Computed values

At the r2SCAN+D4 level, KCuCl2 (space group I-42d) (-1.5% biaxial strain in the (001) plane) shows a lowest optical phonon at the zone centre (negative if imaginary) of 46.41 cm⁻¹, a mean electronic relative permittivity of 3.162 and a long-wavelength refractive index (mean over directions) of 1.778.

According to v2-sregTM, Fe₂Pd₄CuPt (space group Cmmm, #65) (under 16 GPa) has a net magnetic moment of 1.0 μB per atom.

According to PBEsol, Zn₆SeTe₅ (space group R3, #146) (remark: without LO-TO splitting) has a highest zone-center phonon frequency of 198 cm⁻¹.

At the HSE06 level, Ge₃C (space group R-3m, #166) shows a density of states within about 0.2 eV of the Fermi level of 0.060 states/eV per atom.

According to r²SCAN, CaMgSb (space group I4/mmm) (remark: without LO-TO splitting) has a highest zone-center phonon frequency of 247 cm⁻¹.

According to r²SCAN, ordered Mg₀.₅Zn₀.₅S (space group I-42d, #122) (under 3 GPa) has a static dielectric constant of 7.

At the r²SCAN level, AgLiCdO₂ (space group C2/m, #12) (constrained to the NaLiCdO₂ lattice) shows a mean distance to the nearest neighbour of 2.005 Å and a mean distance from the Ag site to its 8 nearest neighbours of 2.646 Å.

According to LDA, YZn₂Ge (space group P4/mmm, #123) has a lowest optical phonon at the zone centre (negative if imaginary) of 84.57 cm⁻¹.